Computed values

| formula | space group | system | functional | remark | result | expt. |
|---|---|---|---|---|---|---|
| gas-phase ion-pair formation e⁻ + TaCl4(OPh) → TaCl3(OPh)⁺ + Cl⁻ + e⁻ | - | - | PBE0-D3(BJ)//ωB97X-D3(BJ) | not checked against measurements | 0 K thermochemical limit for the reaction 6.76 eV | - |
| Si(100)-(2×1), with one Cl on each dimer atom | - | reacted GaMe3 (split into C2H6ClGa (with Cl from the slab, with no bond to the surface) and CH3 (on Si)), coverage 0.85 per nm² | r²SCAN on r²SCAN+rVV10 geometries | other products may be lower | change in the vacuum energy level from the adsorbate-free to the adsorbate-covered surface -0.25 eV | - |
| low quartz (SiO2) | - | H_i-S_O associate, charge +1, atom: O with 2 Si at 1.59 to 1.64 Å, 2.9 Å from the defect | HSE06 ΔSCF on r²SCAN geometries | such values missed their lab check | O 1s core-level binding energy shift from the defect-free crystal 1.11 eV | - |
| Ru(dmbd)(CO)3 adsorbed on Ru(0001) precovered with 5.0 O per nm² | - | 1.59 nm² cell, dmbd: 2,3-dimethylbutadiene | optB88-vdW//rev-vdW-DF2 | the same calculation in rev-vdW-DF2 missed its lab check on clean surfaces | binding energy to the surface (negative if bound) -2.76 eV | - |
| dissociation step *Al(C2H5)2I → *Al(C2H5)I + *C2H5 on the (111) facet of Al3Sc terminated by both Al and Sc | - | - | harmonic transition-state theory on RPBE//rev-vdW-DF2 | - | log10 of the site-normalized backward rate constant in s⁻¹ at unit coverages, 300 °C 6.4; log10 of the reactive sticking coefficient at 300 °C -6.5 | - |
| aqueous cleavage of the Si-N bond of SiF2-NH in the ring SiF2NH(SiH2NH)2 (a cluster model of silicon nitride) by F⁻ | - | 3 further explicit waters, etchant at 1 mol/L, associative path | ωB97M-V/C-PCM//B3LYP-D4 | this method missed its lab check | ΔG(separated reactants → reactant complex) at 25 °C 32.2 kJ mol⁻¹; G(TS1) − G(separated reactants) for Si–O bond formation with H transfer at 25 °C 65.8 kJ mol⁻¹; ΔG(INT1, adduct) at 25 °C relative to separated reactants 28.8 kJ mol⁻¹; free energy of the second transition state (2 hydrogen transfers) with respect to the isolated reactants at 25 °C 52.1 kJ mol⁻¹; relative Gibbs energy of the adduct INT2 (25 °C, separated reactants as zero) 10.0 kJ mol⁻¹; Gibbs free energy of TS3 (Si-F bond formation) relative to the separated reactants at 25 °C 49.4 kJ mol⁻¹ | - |
| In-Ga-Zn oxide (amorphous, 1:4:1 metal atomic ratio) | - | O atom (bonded to 1 In and 3 Ga; 2.30 Å from the defect) at interstitial H (charge -1; as H on metal; nearest metals Ga at 1.6 Å, Ga at 1.7 Å, Ga at 2.9 Å, Ga at 3.1 Å and Ga at 3.2 Å) | r2SCAN | such values missed their lab check; a learned potential made the glass; usually not the lowest form at this charge | electric quadrupole coupling constant C_Q of the O-17 nucleus 1.59 MHz; η (EFG) 0.57 | - |
| alpha-GaN | - | averaged over directions | r²SCAN + Boltzmann transport (3- and 4-phonon and isotope scattering) | only informally compared with measurements | kL (T = 200 K) 399 W/m·K; kL (T = 300 K) 240 W/m·K; kL (T = 400 K) 171 W/m·K; kL (T = 600 K) 107 W/m·K | thermal conductivity = 210 W/(m K) (hexagonal) |
| N substitutional at the S site of freestanding single-layer 1T-HfS2 | - | - | rev-vdW-DF2 | a shallow level, mostly set by the cell's size; depends on the cell's size; such values missed their lab check | ε(1-/0) − Ev 0.20 eV; Ec − ε(1-/0) 1.02 eV; (0/-1) transition level referenced to vacuum -6.32 eV | - |
| the reaction Al(CH3)(Cp)* → Al(CH3)* + (Cp)* on Al-terminated Al3Ti(110) | - | - | harmonic transition-state theory on rev-vdW-DF2 | this method missed its lab check on barriers | 200 °C forward rate constant, log10(k/s⁻¹) 10.3; 300 °C forward rate constant, log10(k/s⁻¹) 10.8; 400 °C forward rate constant, log10(k/s⁻¹) 11.1; log10 of the site-normalized backward rate constant in s⁻¹ at unit coverages, 300 °C 8.9 | - |
| SnPtLu | P-62m | r2SCAN structure | PBEsol | - | vF (Fermi-surface average) 5.28 ×10⁵ m/s | - |
| step in which adsorbed Ir(CH2CHCH2)3 and adsorbed O react to give adsorbed Ir(CH2CHCH2)2 and adsorbed CH2CH(CH2)O on Ir(111) | - | - | harmonic transition-state theory on r²SCAN+rVV10//rev-vdW-DF2 | the same calculation in rev-vdW-DF2 missed its lab check on barriers; only an estimate, as no saddle converged | log10 of the site-normalized forward rate constant in s⁻¹ at unit coverages, 200 °C 7.2; log10 of the site-normalized forward rate constant in s⁻¹ at unit coverages, 300 °C 8.0; log10 of the site-normalized forward rate constant in s⁻¹ at unit coverages, 400 °C 8.6; log10 of the site-normalized backward rate constant in s⁻¹ at unit coverages, 300 °C -17.1 | - |
| Cu2O(100) surface bearing 5.6 bridging OH groups per nm², representing the native oxide of copper | - | reaction O-H* + Ru(tmm)(CO)3 → O-Ru(CO)3(tmm·H)* (Ru(tmm)(CO)3 = tricarbonyl(trimethylenemethane)ruthenium), 1.43 nm² cell, gas at 10 Pa | transition-state theory on HSE06-D3(BJ)//r²SCAN+rVV10 | r2SCAN+rVV10 missed its lab check on sticking probabilities; the product can fall back, so it assumes a further step that takes 1 s; with estimated vibrations | log10(net TOF / s⁻¹) at 150 °C, without competing reactions -13.2; log10(net TOF / s⁻¹) at 250 °C, without competing reactions -13.4; log10(net TOF / s⁻¹) at 350 °C, without competing reactions -13.4; log10(net TOF / s⁻¹) at 450 °C, without competing reactions -13.5 | - |
| gas-phase reaction Ir(C5Me5)(C2H4)2 → Ir(C5Me5)(C2H4) + C2H4 | - | - | a collision-limit estimate on r²SCAN-D4//PBE0-D3(BJ) | not checked against measurements | log10 of the upper limit to the high-pressure-limit rate constant (s⁻¹) at 200 °C -2.7; log10 of the upper limit to the high-pressure-limit rate constant (s⁻¹) at 300 °C 1.1; log10 of the upper limit to the high-pressure-limit rate constant (s⁻¹) at 400 °C 3.7 | - |
| amorphous Si3N4 with 4.3 NH2 and 4.3 NH per 100 Å² of surface | - | reaction Mo(CO)6 → Mo(CO)5* + CO at a full inhibitor layer of CF3COOH (bound by CF3COOH + NH2* → C2O2F3* + NH3; 3.4 per nm²), 1.16 nm² cell | r²SCAN+rVV10 | not checked against measurements; from a constrained structure, not a true saddle; its edge-sharing tetrahedra may be unusually reactive; one patch of a glass that a learned potential made; the slab has a lower form | energy of the transition state with respect to the separated reactants 1.21 eV; surface reaction barrier starting from the adsorbed state 1.91 eV; change in transition-state energy on inhibition, inhibited minus uninhibited, most favourable site on each surface 0.67 eV | - |
| SiN:H (amorphous, H content 20 at.%, model Si44N62H26) | - | reaction Si-H + HBr → Si-Br + H2 of one molecule with one Si-H bond, at one 1.47 Å bond picked as typical, with the attacked Si bonded to 1 H and 3 N, and the leaving H to 1 Si | r²SCAN+rVV10 | this method missed its lab check on reaction energies; the glass is a bond-switching model | ΔG_rxn (25 °C, gas-phase byproduct, each gas at 1 bar) 0.35 eV; ΔG_rxn (400 °C, gas-phase byproduct, each gas at 1 bar) 0.46 eV; ΔG_rxn (900 °C, gas-phase byproduct, each gas at 1 bar) 0.57 eV | - |
| aqueous [Ta(O2)2(OH)3]²⁻ | - | distorted pentagonal bipyramidal, singlet, ligand bound by 4 O; ligand, in any protonation state: peroxide | B3LYP-D4/C-PCM with no outer waters | - | largest harmonic vibrational wave number ν̃ 3831 cm^-1 | - |
| amorphous Ti42C17N41 with one Ti atom replaced by Bi | - | mean over sites | r2SCAN | not checked against measurements; a learned potential made the glass; sites were chosen for an easy hop of the host's atom | Em (hop into adjacent Ti vacancy) 0.74 eV | - |
| Cl atom loss from gaseous InCl2(NiPr2) to form InCl(NiPr2) | - | - | PBE0-D3(BJ)//ωB97X-D3(BJ) | not checked against measurements | dissociation energy at 0 K 3.69 eV | - |
| AlPd2Sr2 | Fdd2 | r2SCAN structure, axes c < a < b | r²SCAN+SOC | - | vF (Fermi-surface average) 3.65 ×10⁵ m/s | - |
| the gas-phase reaction In(iBu)Cl2 → InCl2 + iBu | - | - | CCSD(T)//PBE0-D3(BJ) | not checked against measurements | bond-breaking enthalpy at 298 K 260.3 kJ mol⁻¹ | - |
| polar orthorhombic (Pca21) Hf0.5Zr0.5O2 with Ca on 6.25% of the cation sites and compensating vacancies on 3.12% of the O sites | - | stress-free, one quasi-random Hf15Zr15Ca2O62 cell, lowest unconstrained path found for polarization reversal in 32 formula units | PBEsol | not checked against measurements | energy barrier for polarization reversal 28.5 meV per formula unit | - |
| underdense amorphous InGaZnO4 of density 5.53 g/cm³ | - | O atom (bonded to 1 Ga and 3 Zn at 1.86 to 2.16 Å), defect-free, quenched sample 5 | LAK on r²SCAN geometries | such values missed their lab check; a learned potential made the glass | electric quadrupole coupling constant C_Q of the O-17 nucleus 3.59 MHz | - |
| W(110) (clean surface) | - | butanoic acid adsorbed, 1.13 nm² cell, gas at 10 Pa | transition-state theory on rev-vdW-DF2//r²SCAN+rVV10 | this method missed its lab check on desorption; the adsorbed molecule has a nearly broken bond | log10 θ_mol,eq (fractional, non-reactive) at 250 °C 0.0 | - |
| +2 charge state of a peroxide created by self-trapping of holes in a-In-Zn-O (In-to-Zn ratio of 1 to 2) | - | on atoms within a few Å of an O site at the top of the valence band, originally bonded to Zn at 1.89 Å, Zn at 2.00 Å, In at 2.17 Å, In at 2.51 Å | DD-PBE0 | a learned potential made the glass; not checked against measurements, and a related check on crystals missed; a single hole may be bound too weakly; one site in one model; includes a lasting rearrangement of the glass | Ec − ε(1+/2+) 1.39 eV; ε(1+/2+) − Ev 1.30 eV | - |
| gas-phase ligand exchange WH2Cp2 + SiH2Cl2 → WHCp2Cl + SiH3Cl | - | - | transition-state theory with Eckart tunneling on PW6B95-D3(BJ)//ωB97X-D3(BJ) | not checked against measurements | log₁₀[k∞(100 °C)/(cm³ molec⁻¹ s⁻¹)] -32.7; log₁₀[k∞(200 °C)/(cm³ molec⁻¹ s⁻¹)] -28.9; log₁₀[k∞(300 °C)/(cm³ molec⁻¹ s⁻¹)] -26.3; log₁₀[k∞(400 °C)/(cm³ molec⁻¹ s⁻¹)] -24.5 | - |
| an O vacancy near the interface of HfO2/SiO2 on Si(001) | - | 0.3 Å into the Si from interface 1, the upper (001) face of Si against SiO2, total charge 0, reaction: among the atoms of Si-Si + HCl, a step that breaks Si-Si, Hf-Cl and O-H and forms Si-H, Si-Cl and Si-H | r2SCAN | one path at one site in one model; a more direct path may be much lower; an end point may not be fully relaxed; more than one step, with one saddle converged; the path dips below its end; not checked against measurements | barrier height for the reverse reaction 0.78 eV | - |
| AlN(0001) surface terminated by NH2 on three quarters of the top Al and by NH3 on the remaining quarter | - | (2,4-dimethylpentadienyl)(ethylcyclopentadienyl)ruthenium adsorbed, 1.00 nm² cell | rev-vdW-DF2//r²SCAN+rVV10 | not checked against measurements; crowded by its periodic images; the polar slab has an unscreened field | adsorption energy for molecular (undissociated) adsorption, negative if favourable -0.69 eV | - |
| zinc-blende InAs | F-43m | Li_i | HSE06 | a lower state may be missing; this method missed its lab check | most positive stable charge state 1 e; lower end of the stable charge-state range 0.00 e | - |
| amorphous InZnO_x (In/Zn = 1/3) | - | 54 Zn atoms, defect-free, quenched sample 4 | r2SCAN | not checked against measurements; a learned potential made the glass | initial-state Zn 1s XPS shift (std. dev. over atoms) 0.30 eV; most negative Zn 1s core-level binding-energy shift from the average (initial-state approximation) -0.48 eV; largest positive deviation of the initial-state Zn 1s core-electron binding energy (CEBE) from its mean over the atoms 1.20 eV | - |
| ZnO | P63mc | Te_O at the (11-20) prismatic stacking fault, with a shift of 1/2[1-101], charge 0 | r2SCAN | not checked against measurements | segregation energy at the site closest to the fault plane (negative = bound) -0.632 eV | - |
| AlFe | Pm-3m | glide by [001] on the (110) slip plane | PBEsol on r²SCAN geometries | not checked against measurements; the true top may lie between two points | γus (normal and lateral relaxation) 837 mJ/m² | - |